Calculated properties

Compound  Theory  Remark  Result
tetragonal CuAl₂(110)/InSe(0001) (P6̄m2) interface  r2SCAN+rVV10  this method failed a lab check: work of separation  separation work 0.405 J/m²
P4/mbm V3B2(100) on C2/m Ga2O3(100)  r2SCAN+rVV10  -  minimum distance across the interface d_min 2.09 angstrom; interface dipole -0.322 eV